Computed values

compound & system & functional & strain energy E$_{s}$ [meV per atom] & mean biaxial stress (tension positive) [GPa] \\
\hline
tetragonal bilayer strontium ruthenate & under biaxial strain of -2.25% in the (100) plane & PET-OMat-S (machine-learned potential) & 11.19 & -6.181 \\